When La3SbSe3 [Cc] (start: r²SCAN) is calculated with G₀W₀@r²SCAN, the smallest vertical quasi-particle gap at the G₀W₀ level with an r²SCAN reference is 1.55 eV and the offset of the smallest direct gap above the band gap in G0W0 starting from r2SCAN is 0.05 eV.

We ran our DFT code (PBEsol) on TiN: the TiN(001) surface with 2 Cl and 1 H added, and 1 Ti removed, structure 6cc393 and found that its net change in energy since the start is -0.38 eV.

When the Lu$_{2}$Os(110) surface [I4/mcm] is calculated with PBE, the surface energy σ is 1.31 J/m^2.

We ran r²SCAN (on a learned potential's structures, which DFT didn't relax again where its forces were small, with any size correction from that potential's own relaxations) on Sr$_{3}$YRhO$_{6}$ [R$\bar{3}$c] (ion: Cu, by: interstitial, directions: 1) and found that its migration energy of interstitial copper is 1.01 eV.

When the Pt$_{5}$Si$_{2}$(31$\bar{1}$) surface [C2/c] is calculated with r2SCAN, the work function φ is 5.31 eV.

When SnS, doped with 10^20.3 cm⁻³ Ag, grown at 700 °C with anion share 1 is calculated with VASP (PBEsol with hybrid band edges) (remark: in holes, at the solubility limit), the log10 doping limit (cm⁻³) is 20.00.

We ran HSE06 on BaAgSF [P4/nmm] and found that its calculated band gap E$_{g}$ is 2.52 eV.

We ran r²SCAN+rVV10 on the (10-12) surface of IrB2 [P63/mmc] and found that its surface energy σ is 1.89 J/m^2.